Simulation summary

An N atom (bonded to 2 Al at 1.83 to 1.84 Å and 2 Ga at 1.91 to 2.20 Å; 2.5 Å from the defect's centre; 1.5 Å into the Al0.25Ga0.75N from the interface at the N face (000-1) of Al0.25Ga0.75N) at an N vacancy (charge -1; 3.3 Å into the Al0.25Ga0.75N from the interface at the N face (000-1) of Al0.25Ga0.75N) in a stack of Si3N4 on polar-face Al0.25Ga0.75N was studied in DFT-HSE06 (remark: one small model of the interface), where its IAO partial charge on N in the ground state equals -1.02 e.